Computed values

Within r²SCAN+rVV10, Tl2BeBr4 [P21/m] is found to have a Vzz at the Be nucleus of 0.073 ×10²¹ V/m², an EFG asymmetry parameter η at the Be site of 0.29, a modulus of the beryllium nuclear quadrupole coupling e²Qq/h of 0.093 MHz and a highest nuclear quadrupole resonance frequency of beryllium of 0.047 MHz.